DFT results

Formula, Space group, Theory, Remark, net spin moment [μ_B/atom]
Rb2CuTaTe2Se2, Fdd2, r²SCAN+rVV10, -, 0.00
HfTa2B2, P42/mnm, r²SCAN, -, 0.00
ScCuSi (scandium copper silicide), Pnma, r²SCAN, -, 0.00
Zn2Ge3Ta2O13, P-1, r²SCAN, -, 0.00
Gd16CoSi7O40, P1, r²SCAN, the magnetic order is undecided, 0.14
TiBeB, P63/mmc, r²SCAN, -, 0.00
Ti28Au12Si2C21, P-1, r²SCAN, -, 0.00
RbMgAlS3 (rubidium magnesium aluminum sulfide), C2221, r²SCAN+rVV10, -, 0.00